| compound | case | method | remark | equilibrium charge state with E$_{F}$ = E$_{VBM}$ of GaAs [e] | thermodynamically stable charge state at E$_{F}$ = E$_{CBM}$ in GaAs [e] |
|---|---|---|---|---|---|
| interstitial O near the Al$_{2}$O$_{3}$/Ga-terminated GaAs(001) interface | 0.5 Å into the GaAs from interface 2, the lower cation-terminated (001) face of GaAs against Al2O3, bonded to 1 As + 1 Ga at charge 0, bonded to 1 Al + 2 Ga at charge -2 | r²SCAN | one site in one model; shallow levels aren't counted; its depth differs with its charge | 0.00 | -2 |